First-principles data

formula	space group	system	method	distance from the Fe atom to its nearest neighbour, Si (charge +2) [Å]	distance from the Fe atom to its nearest neighbour, Si (charge +1) [Å]	distance from the Fe atom to its nearest neighbour, Si (charge -1) [Å]	distance from the Fe atom to its nearest neighbour, Si (charge -2) [Å]
FeSi-type ruthenium monosilicide	P213, cubic	Fe interstitial	r2SCAN meta-GGA	2.05	2.05	2.06	2.06